Computed values

| formula | symmetry | case | theory | remark | energy of substitution [eV] |
|---|---|---|---|---|---|
| Zr2Hf3Ge3 | P6_3/mcm | As replacing Ge, 1/12 substitution | rev-vdW-DF2 | doubtful: it includes the strain energy of another functional's geometry | -0.43 |